When the neutral vanadium vacancy in VCu$_{5}$Al$_{2}$ [Pmmm] (32-atom cell, from the pure elements) is calculated with PBEsol (remark: doubtful), the defect formation energy is 0.61 eV. When the neutral Hg vacancy (next to 1 S and 3 Se) in Hg$_{4}$SSe$_{3}$ [Pmm2] (32-atom cell, from the pure elements) is calculated with LDA (remark: doubtful: it includes the strain energy of another functional's geometry), the defect formation energy is 3.05 eV. We ran HSE06 on the neutral Sc vacancy (8-fold site) in Sc$_{4}$Rh$_{2}$CuZn [R$\bar{3}$m] (32-atom cell, from the pure elements) (remark: doubtful: it includes the strain energy of another functional's geometry) and found that its defect formation energy is 2.27 eV. We ran MACE-MPA-0 (machine-learned potential) on the neutral Sn vacancy in Ba$_{3}$SnS$_{4}$ [Pmm2] (32-atom cell, from the pure elements) and found that its defect formation energy is 0.53 eV. We ran r2SCAN on the neutral Ni vacancy in Ca$_{3}$MnNiO$_{6}$ [R$\bar{3}$c] (44-atom cell, from the pure elements) (remark: not the ground state; doubtful: the run may have ended in a false, metastable or unconverged electronic or spin state) and found that its defect formation energy is 3.35 eV. We ran r2SCAN on a neutral P-on-N antisite (site 4 of 5) in InAl$_{5}$N$_{5}$P [Cm] (36-atom cell, from the pure elements) and found that its defect formation energy is 3.23 eV. When a neutral Cu-on-W antisite (14-fold site) in W$_{2}$RuCuAl$_{4}$ [Pmm2] (32-atom cell, from the pure elements) is calculated with PBEsol, the defect formation energy is -0.35 eV. We ran r²SCAN+D3(BJ) on the neutral vanadium vacancy in TiVO$_{4}$ [Pmc2$_{1}$] (24-atom cell, from the pure elements) (remark: doubtful: it includes the strain energy of another functional's geometry) and found that its defect formation energy is 7.19 eV. When a neutral O interstitial in Sc5Pd4Si6 [C2/m] (30-atom cell, from the pure elements) is calculated with PBEsol, the defect formation energy is -2.98 eV. We ran MACE-MPA-0 (machine-learned potential) on a neutral Mg vacancy in Mg2CdZn2Se5 [I-4m2] (30-atom cell, from the pure elements) and found that its defect formation energy is 3.72 eV. We ran PET-OMAD-S (machine-learned potential) on a neutral Ta-on-Mo antisite in Ta$_{2}$Mo [P$\bar{3}$m1] (36-atom cell, Ta-rich) and found that its defect formation energy is -0.08 eV. When the neutral Pd vacancy (site 2 of 2) in Sc$_{5}$RuPd$_{4}$ [P4/mmm] (40-atom cell, from the pure elements) is calculated with OFR2 (remark: doubtful: it includes the strain energy of another functional's geometry), the defect formation energy is 2.30 eV. We ran HSE06 on a neutral Al-on-Mo antisite in Mo$_{2}$Al [P$\bar{3}$m1] (27-atom cell, Al-rich) (remark: doubtful: it includes the strain energy of another functional's geometry) and found that its defect formation energy is -0.25 eV. We ran HSE06 on a neutral Te vacancy (next to 4 Cd) in Cd4ZnTe5 [I-4] (30-atom cell, from the pure elements) (remark: doubtful: it includes the strain energy of another functional's geometry) and found that its defect formation energy is 2.66 eV. We ran PET-OMat-S (machine-learned potential) on the neutral Sb vacancy in CuSnSbSe$_{3}$ [P2$_{1}$/m] (24-atom cell, from the pure elements) and found that its defect formation energy is 0.95 eV. When a neutral O interstitial in MnSnSb2O8 [Cmmm] (24-atom cell, from the pure elements) is calculated with r²SCAN+rVV10 (remark: not the ground state), the defect formation energy is 2.32 eV. We ran PBEsol on the neutral O vacancy in K$_{2}$TiRuO$_{6}$ [Fm$\bar{3}$m] (40-atom cell, from the pure elements) and found that its defect formation energy is 2.32 eV. When neutral interstitial Li in Sc$_{2}$CrSbO$_{8}$ [Cmmm] (24-atom cell, from the pure elements) is calculated with r²SCAN+rVV10, the defect formation energy is -3.30 eV. When a neutral Ti-on-Pt antisite (site 3 of 3) in Ti$_{4}$CoPt$_{3}$Si$_{4}$ [Pm] (24-atom cell, from the pure elements) is calculated with BEEF-vdW (remark: doubtful: it includes the strain energy of another functional's geometry), the defect formation energy is 1.30 eV. When a neutral Se interstitial in Sr3SeTe2 [P-3m1] (24-atom cell, from the pure elements) is calculated with r2SCAN, the defect formation energy is 1.24 eV. We ran HSE06 on the neutral Pd vacancy in PdNiIn$_{4}$ [Fmmm] (24-atom cell, from the pure elements) (remark: doubtful: it includes the strain energy of another functional's geometry) and found that its defect formation energy is 1.53 eV. When the neutral C vacancy in Si$_{7}$C$_{2}$Ge$_{5}$ [C2] (56-atom cell, from the pure elements) is calculated with HSE06, the defect formation energy is 2.24 eV. We ran r2SCAN on a neutral Sb vacancy in Al5PSb4 [I-4] (40-atom cell, from the pure elements) and found that its defect formation energy is 3.82 eV. We ran PET-OMat-S (machine-learned potential) on the neutral Ge vacancy (site 3 of 3) in La$_{2}$Rh$_{3}$ZnGe$_{4}$ [P$\bar{4}$m2] (30-atom cell, from the pure elements) and found that its defect formation energy is 1.59 eV.